GeSbSe4 (space group Imm2) by r²SCAN+rVV10 -> V/N 28.4 Å³/atom
RuSF2 (space group P21/c) by r²SCAN+rVV10 (remark: the magnetic order is undecided) -> total magnetic moment per atom 0.00 μB/atom